formula & case & functional & remark & ⁸⁹Y isotropic hyperfine coupling constant [MHz] & ⁸⁹Y uniaxial hyperfine constant (A∥ − a_iso)/2 [MHz] \\
\hline
cubic yttrium oxide & (Zr(Y) + V(Y)) complex, charge -1, spin 1/2, on the Y site with 6 O at a mean 2.28 Å and the Y site with 6 O at a mean 2.28 Å, about C1 symmetry, nucleus: Y with 6 O at 2.23 to 2.32 Å, 2.3 Å from the atom with the most spin & r2SCAN on HSE06 geometries & this charge is never the stable one; the isotropic part lacks core polarization & 6.85 & -0.44 \\